First-principles data

Compound & Symmetry & System & lab value & Method & Remark & Result \\
\hline
film of hexagonal ZrB$_{2}$ (11$\bar{2}$0) on orthorhombic YAlO$_{3}$ (001) & - & - & - & r²SCAN+rVV10 & - & minimum atom–atom distance between film and substrate 1.52 Å; interface dipole potential 0.822 eV \\
Ru$_{2}$Si & Pnma, No. 62 & - & density = 9.749 g/cm³ (X-ray) & r²SCAN & - & density 9.81 g cm⁻³; energy above the convex hull of competing phases 39 meV per atom; cohesive energy of the solid 6.15 eV/atom; electronic density of states at the Fermi level N(E$_{F}$) 0.73 per eV per atom \\
F-43m GaSb(110) on Fm-3m MgO(100) & - & - & - & r²SCAN+rVV10 & - & interface separation energy 0.273 J m-2; minimum atom–atom distance between film and substrate 3.26 Å; interface dipole potential 0.104 eV \\
I4/mcm W5Si3(110) on I4/mcm Mo5Si3(110) & - & - & - & r²SCAN+rVV10 & - & interface separation energy 5.61 J m-2; minimum atom–atom distance between film and substrate 2.51 Å; Φ(W$_{5}$Si$_{3}$) − Φ(Mo$_{5}$Si$_{3}$) -0.184 eV \\
P63/mmc Ta2AlC(0001) on R-3m RbHoSe2(0001) & - & - & - & r²SCAN+rVV10 & this method failed a lab check: work of separation & interface separation energy 0.388 J m-2 \\
trigonal MgI$_{2}$ (0001)/rhombohedral RbTbS$_{2}$ (0001) heterojunction & - & - & - & r²SCAN+rVV10 with HSE06 band edges & 4f levels left out & valence band lineup (MgI$_{2}$ measured from RbTbS$_{2}$) -3.86 eV; conduction band lineup (MgI$_{2}$ measured from RbTbS$_{2}$) -2.85 eV \\
interface of InAsP (P content 12.5%) with In$_{0.625}$Al$_{0.375}$As$_{0.25}$P$_{0.75}$ (substrate: InAs$_{0.25}$P$_{0.75}$(001)) & - & - & - & HSE06 + SOC & - & conduction band lineup (In$_{0.625}$Al$_{0.375}$As$_{0.25}$P$_{0.75}$ measured from InAs$_{0.875}$P$_{0.125}$) 0.772 eV; valence band lineup (InAs$_{0.875}$P$_{0.125}$ measured from In$_{0.625}$Al$_{0.375}$As$_{0.25}$P$_{0.75}$) 0.415 eV; theoretical E$_{g}$(InAs$_{0.875}$P$_{0.125}$) 0.439 eV; theoretical E$_{g}$(In$_{0.625}$Al$_{0.375}$As$_{0.25}$P$_{0.75}$) 1.63 eV \\
Au(001) on LiF(001) (rock salt structure) & - & - & - & r²SCAN+rVV10 with HSE06 band edges & - & Schottky barrier Φ$_{n}$ 7.01 eV \\
Au (111) in contact with TiC (110) (rock salt structure) & - & - & - & r²SCAN+rVV10 & - & interlayer distance at the interface 2.20 Å \\
film of tetragonal BaWO$_{4}$ (101) on TiO$_{2}$ (101) (P4$_{2}$/mnm) & - & - & - & r²SCAN+rVV10 & - & interface separation energy 0.877 J m-2; minimum atom–atom distance between film and substrate 1.94 Å; interface dipole potential -2.05 eV \\
film of orthorhombic SrCO$_{3}$ (101) on cubic SrTe (100) & - & - & - & r²SCAN+rVV10 & - & interface separation energy 0.468 J m-2; minimum atom–atom distance between film and substrate 2.49 Å; interface dipole potential -1.09 eV \\
film of tetragonal Mo$_{2}$N (001) on cubic InP (100) & - & - & - & r²SCAN+rVV10 & - & minimum atom–atom distance between film and substrate 2.51 Å; interface dipole potential -1.96 eV \\
interface of GaAsP (P content 6.25%) with Al$_{0.875}$Ga$_{0.125}$As$_{0.875}$P$_{0.125}$ (substrate: GaAs(001)) & - & - & - & HSE06 + SOC & - & conduction band lineup (Al$_{0.875}$Ga$_{0.125}$As$_{0.875}$P$_{0.125}$ measured from GaAs$_{0.9375}$P$_{0.0625}$) 0.0685 eV; valence band lineup (GaAs$_{0.9375}$P$_{0.0625}$ measured from Al$_{0.875}$Ga$_{0.125}$As$_{0.875}$P$_{0.125}$) 0.541 eV; theoretical E$_{g}$(GaAs$_{0.9375}$P$_{0.0625}$) 1.35 eV; theoretical E$_{g}$(Al$_{0.875}$Ga$_{0.125}$As$_{0.875}$P$_{0.125}$) 1.96 eV \\
tetragonal Nb$_{5}$Te$_{4}$ (100)/cubic ZnTe (110) Schottky contact & - & - & - & r²SCAN+rVV10 with HSE06 band edges & this method failed a lab check: a barrier's change between two metals on one substrate & Schottky barrier Φ$_{n}$ 0.787 eV; Schottky barrier Φ$_{p}$ 1.25 eV \\
interface of GaP with AlGaP (Al content 81.25%) (substrate: GaP(001)) & - & - & - & HSE06 + SOC & - & conduction band lineup (Al$_{0.8125}$Ga$_{0.1875}$P measured from GaP) -0.493 eV; valence band lineup (GaP measured from Al$_{0.8125}$Ga$_{0.1875}$P) 0.483 eV; theoretical E$_{g}$(GaP) 2.22 eV; theoretical E$_{g}$(Al$_{0.8125}$Ga$_{0.1875}$P) 2.21 eV \\
W (110) in contact with Ta$_{2}$C (0001) (anti-CdI2 structure) & - & - & - & r²SCAN+rVV10 & - & work of interfacial separation per unit area 5.92 J m-2; work of adhesion (lesser of the work of separation and twice the metal surface energy) 5.92 J m-2; Young's contact angle 59.1 degrees; interlayer distance at the interface 2.41 Å \\
P63/mmc AuSn(10-11) on P4/mmm TiAlN2(001) [rock salt (100)] & - & - & - & r²SCAN+rVV10 & - & interface separation energy 1.69 J m-2; minimum atom–atom distance between film and substrate 2.39 Å; Φ(AuSn) − Φ(TiAlN$_{2}$) 2.96 eV \\
stack with a mixed oxide of carbon (75%) and scandium (25%) between amorphous SiO$_{2}$ and amorphous HfO$_{2}$ & - & - & - & r²SCAN & a learned potential made the glass & thickness increment Δt 3.38 Å; energy relative to the crystalline oxide, normalised per cation -0.019 eV \\
BiSiTe3 & R-3 & no spin & - & r²SCAN+D4 & - & formation energy -0.23 eV/atom \\
interface of β-Al$_{1.25}$In$_{0.25}$Ga$_{0.5}$O$_{3}$ with β-Al$_{1.5}$In$_{0.25}$Ga$_{0.25}$O$_{3}$ (substrate: β-Al$_{1.5}$Ga$_{0.5}$O$_{3}$($\bar{2}$01)) & - & - & - & a dielectric-dependent hybrid + SOC & this method failed a lab check: barrier for holes & valence band lineup (β-Al$_{1.25}$In$_{0.25}$Ga$_{0.5}$O$_{3}$ measured from β-Al$_{1.5}$In$_{0.25}$Ga$_{0.25}$O$_{3}$) 0.0716 eV \\
Fm-3m Rh(110) on I-4 BAsO4(100) & - & - & - & r²SCAN+rVV10 & - & minimum atom–atom distance between film and substrate 2.01 Å; interface dipole potential -2.37 eV \\
hexagonal Hf (0001)/cubic Cs$_{2}$GeF$_{6}$ (111) Schottky contact & - & - & - & r²SCAN+rVV10 with HSE06 band edges & this method failed a lab check: a barrier's change between two metals on one substrate & Schottky barrier Φ$_{n}$ 1.25 eV; Schottky barrier Φ$_{p}$ 7.55 eV \\
orthorhombic Sr$_{2}$Ta$_{2}$O$_{7}$ (010)/rhombohedral AlF$_{3}$ (10$\bar{1}$4) heterojunction & - & - & - & r²SCAN+rVV10 with HSE06 band edges & - & valence band lineup (Sr$_{2}$Ta$_{2}$O$_{7}$ measured from AlF$_{3}$) 1.80 eV; conduction band lineup (Sr$_{2}$Ta$_{2}$O$_{7}$ measured from AlF$_{3}$) -4.59 eV \\
film of C11b TaNi$_{2}$ (112) on tetragonal PbTiO$_{3}$ (100) & - & - & - & r²SCAN+rVV10 & this method failed a lab check: work of separation & interface separation energy 2.60 J m-2 \\